Computed values

Mg [P6_3/mmc, #194], (01-12) face, 16.9 Å thick slab, stepped cleavage, 3.17 × 15.06 Å surface cell, Mg atom 1.77 Å below the topmost atom; r2SCAN; shortest Mg-Mg interatomic distance: 3.095 angstrom